Calculated properties

According to r²SCAN, AgZn3 [P-6m2] has a magnetization M of 0.00 μB per atom.

According to the Bethe-Salpeter equation for an X-ray absorption spectrum (on r2SCAN's bands), CsW2(NO2)F14 [P-1] has an O K-edge XANES first-peak cross section (BSE) of 7.55 Mb.

According to r²SCAN, calcite-type AlBO3 [No. 167] has a static k value of 8.2.

At the a fit to the RPA's screening (on r2SCAN's bands) level, AlTlO2 [No. 155] shows a screening parameter μ of 1.29 Å⁻¹.

According to r²SCAN, K2GeH2 [No. 11] has a bulk modulus K of 16 GPa.

According to HSE06+D3, AlTlTe2 [No. 122] has a static k value of 21.2.

According to r²SCAN, the (10-14) surface of Nb2CN [P63/mmc] has a surface formation energy of 2.19 J m⁻².

According to a learned potential, on a structure that the potential relaxed and DFT didn't, In3KSe4 [No. 221] has an equilibrium volume V_0 from ML force field relaxation only (no DFT relaxation) of 24.91 Å³/atom, an energy of formation ΔE_f from a machine-learned interatomic potential at the geometry optimized with that potential rather than DFT of -0.624 eV atom⁻¹ and a ΔE_MLIP vs. competing phases (MLIP-relaxed, not DFT-relaxed) of 245 meV per atom.